Computed values

compound	symmetry	system	functional	remark	net p spin on the atom (in its PAW sphere) [electrons]
alpha-quartz SiO2	P3221	interstitial Si, charge +3, spin 1/2, about C1 symmetry, nucleus: O with 2 Si at 1.60 to 1.62 Å, 3.28 Å from the atom with the most spin	hybrid DFT (HSE06)	this charge is never the stable one	0.008